Simulation summary

LAK on r2SCAN geometries predicts that a Zn atom (bonded to 4 O; 2.79 Å from the defect) at an O vacancy (charge 0; the missing O was bonded to 4 Zn; nearest metals Zn at 1.7 Å, Zn at 1.8 Å, Zn at 2.0 Å, Zn at 2.1 Å and Zn at 2.8 Å) in amorphous InGaZnO_x (In/Ga/Zn molar ratio 1/1/4) (remark: such values missed their lab check; a learned potential made the glass) has a ⁶⁷Zn quadrupolar coupling constant C_Q of 16.6 MHz. GGA-PBEsol gives the band of the Si-O stretch of O bonded to Hf and Si (one mode per cell) at the reacting site after the step O-H* + SiMe2(NMe2)2 → O-SiMe2(NMe2)* + HNMe2 on hydroxylated monoclinic HfO2(-111), with 2.3 terminal OH and 2.3 bridging OH per nm² (1.3 nm² cell) (remark: not checked against measurements; the product may have lower forms) an I<sub>IR</sub> per cell (E ⊥ surface) of 130 km/mol. r2SCAN+rVV10//rev-vdW-DF2 gives AlH2(Me-amd) adsorbed on Al-terminated RuAl(100) (Me-amd: N,N'-dimethylacetamidinate) (remark: the same calculation in rev-vdW-DF2 missed its lab check) an adsorbate binding energy (negative = attractive) of -2.73 eV and an E<sub>form</sub> using solid Al and CH<sub>4</sub>, NH<sub>3</sub> and H<sub>2</sub> gases as references of 2.03 eV. ωB97M-V//ωB97X-D3(BJ) predicts that the dissociative attachment process e + MoBr(CO)₂ → Br + Mo(CO)₂⁻ in the gas phase (remark: not checked against measurements; unsure, as CCSD(T) disagrees; a ground state's spin is unsure) has a thermochemical threshold at 0 K of 2.72 eV. harmonic transition-state theory on r2SCAN+rVV10//rev-vdW-DF2 gives *CH<sub>3</sub>C(CH<sub>2</sub>)N → *CH<sub>2</sub>C(CH<sub>2</sub>)N + *H on the Ni/Si-terminated NiSi(111) facet (remark: the same calculation in rev-vdW-DF2 missed its lab check on barriers) a decadic logarithm of the forward rate coefficient in s⁻¹ at 200 °C of 1.8, a decadic logarithm of the forward rate coefficient in s⁻¹ at 300 °C of 3.6 and a decadic logarithm of the forward rate coefficient in s⁻¹ at 400 °C of 5.0. HSE06 at r2SCAN's lattice gives Ca on Ga's site next to interstitial H in wurtzite GaN (space group P63mc) (charge 0, Cs symmetry, local vibrational mode: the highest of 4, mainly a stretch of N-H) a harmonic wavenumber of 3447 cm⁻¹. RPBE-D3//r2SCAN+rVV10 predicts that WF<sub>6</sub> adsorbed on the clean Cu<sub>2</sub>O(111) surface (not dissociated, surface concentration 0.81E14 cm-2) (remark: not checked against measurements) has an electronic adsorption energy ΔE<sub>ads</sub>, exothermic negative of -0.74 eV. PBE0-D3(BJ)/SMD//B3LYP-D4 predicts that Zr–O bond cleavage in ZrF<sub>3</sub>-OZr(OH)<sub>3</sub> (a cluster model of ZrO<sub>2</sub>) by HF together with H<sub>3</sub>O⁺ in aqueous solution (pathway with the new ligand coordinating to the metal first, 3 additional explicit waters, preformed etchant complex at 1 mol/L) (remark: this method missed its lab check; includes the metal's uptake of water; the metal may hold too few waters; forms with a further bridge, which can be much lower, were left out) has a relative Gibbs energy of the pre-reactive complex (25 °C, separated reactants as zero) of -108.3 kJ/mol, a Gibbs free energy change at 25 °C from the separated reactants to transition state 1 (Zr-F bond-forming step) of -62.8 kJ/mol, a ΔG of the first intermediate (bond unbroken, new non-aqua ligand on the metal) vs. separated reactants at 25 °C of -140.4 kJ/mol, a free energy of the second transition state (2 hydrogen transfers) with respect to the isolated reactants at 25 °C of -98.2 kJ/mol, a relative Gibbs energy ΔG of INT2 (bond uncleaved, incoming non-water group bound to the metal, 25 °C, separated reactants as zero) of -107.1 kJ/mol and a Gibbs energy ΔG of the Zr–O bond-breaking transition state TS3 at 25 °C referenced to infinitely separated reactants of -88.6 kJ/mol. r2SCAN+rVV10 gives the reaction Si2H6(g) + H* → SiH3* + SiH4(g) (exchange with a surface group; the molecule's Si atom gives one of its own H atoms to the leaving group, and takes the surface's) at a surface Ge atom on H-terminated Ge(111) (A = 1.25 nm² per surface cell) a Si-Ge bond length of the newly formed bond in the product of 2.38 angstrom and a Si-H bond length of the newly formed bond in the product of 1.49 angstrom. r2SCAN+rVV10 predicts that CH<sub>3</sub> on bare TiO<sub>2</sub> anatase (101) (not dissociated, surface concentration 0.86E14 cm-2) (remark: a self-trapped state could be lower; the gap nearly closes, so it's sensitive to the cell and method) has a shortest bond from adsorbate C to surface O of 1.42 angstrom and a largest change in d(C–H) from the free to the adsorbed molecule of 0.015 angstrom. r²SCAN predicts that AlN (space group P6<sub>3</sub>mc) (hexagonal wurtzite, shear plane (11-22), shear direction [-1-123], cell otherwise free to deform) has a volume strain ε<sub>V</sub> under 1.4% applied shear strain of 0.0 %, a volume strain ε<sub>V</sub> under 3.5% applied shear strain of 0.1 %, a volume strain ε<sub>V</sub> under 7% applied shear strain of 0.1 %, a volume strain ε<sub>V</sub> under 10.5% applied shear strain of 0.1 %, a volume strain ε<sub>V</sub> under 14% applied shear strain of -0.1 % and a volume strain ε<sub>V</sub> under 17.5% applied shear strain of -0.4 %. ωB97M-V//ωB97X-D3(BJ) predicts that the gas-phase dissociative ionization e⁻ + AlCl(NMe3) → Al(NMe3)⁺ + Cl + 2 e⁻ (remark: not checked against measurements) has a thermochemical threshold at 0 K of 9.72 eV.